First-principles data

* IGZO in P2/m, vacancy-H pair (Va_{Ga}–H_{i}), ordered cation arrangement, net magnetization 1 μB (q = -1), 0 μB (q = -2): HISS + one-dimensional multiphonon theory with HSE06 coupling (remark: one charge is never the lowest (negative U); from an extrapolated curve; near or past the s-wave limit, so it only shows fast capture; depends on where the coupling is taken; such values missed their lab check badly, and real capture can be far faster) direct multiphonon capture cross-section at 300 K (hole capture at charge -2) 1.3e-14 cm²
* In(PH3) + Cl⁺ + 2e⁻ channel in the electron ionization of gas-phase InCl(PH3): CCSD(T)//ωB97X-D3(BJ) (remark: not checked against measurements) thermochemical threshold energy at 0 K 17.38 eV
* O-precovered Ru(0001) (θ = 0.25 ML, hcp hollows, 2×2 structure), reaction Ru(EtCp)2 → C14H17Ru* + H* (by C-H scission, on the surface's metal atoms; Ru(EtCp)2 = bis(ethylcyclopentadienyl)ruthenium), 1.01 nm² supercell, gas pressure 10 Pa: transition-state theory on r2SCAN+rVV10 (remark: this method missed its lab check on sticking probabilities; assumes that the H is carried off; crowded by its periodic images) log10 of the net rate per site in s⁻¹, ignoring competing reactions (150 °C) 4.2, log10 of the net rate per site in s⁻¹, ignoring competing reactions (250 °C) 4.1, log10 of the net rate per site in s⁻¹, ignoring competing reactions (350 °C) 4.1, log10 of the net rate per site in s⁻¹, ignoring competing reactions (450 °C) 4.1
* gas-phase reaction Ir(cod)Cp → IrCp + cod, cod: 1,5-cyclooctadiene: RPBE//PBE0-D3(BJ) (remark: not checked against measurements) reaction enthalpy at 298 K 407.5 kJ/mol
* atomic Ta adsorbed on Al-terminated Al3Ta(110): optB88-vdW//rev-vdW-DF2 (remark: the same calculation in rev-vdW-DF2 missed its lab check) formation energy (against Ta(s)) 2.14 eV
* third transition state in the aqueous cleavage of the Ge-Ge bond of GeH2(GeH3)-GeH3 (a cluster model of germanium) by F⁻ with NH4⁺, 3 further explicit waters, etchant at 1 mol/L, its parts already together, direct path with no adduct; at this point: H transfer: B3LYP-D4/C-PCM Ge-Ge distance (bond to the leaving group) 4.374 Å, magnitude of the imaginary frequency 1361 cm-1
* hafnium monosilicide(100) surface in Pnma, outer planes as cut: Si/Hf/Hf/Si at depths of 0.0/0.9/1.9/2.8 Å, axes: 6.9 × 3.8 × 5.2 Å: rev-vdW-DF2 (remark: not checked against measurements) work function 4.96 eV
* amorphous Al2O3 with 7.2 OH per nm², MoO2Cl2 adsorbed on a full inhibitor layer of 1-octanethiol (bound by OctSH + OH* → C8H17S* + H2O; 4.5 per nm²), less one molecule per cell,, 1.11 nm² cell: transition-state theory on r2SCAN+rVV10 (remark: not checked against measurements; one patch of a glass that a learned potential made; the slab has a lower form; with estimated vibrations) Arrhenius activation energy of molecular desorption (400 °C) 0.83 eV, log10 of the prefactor of molecular desorption in s⁻¹ (400 °C) 17.3, log10 of the rate constant of molecular desorption in s⁻¹ (250 °C) 9.3, log10 of the rate constant of molecular desorption in s⁻¹ (400 °C) 11.1, log10 of the rate constant of molecular desorption in s⁻¹ (550 °C) 12.2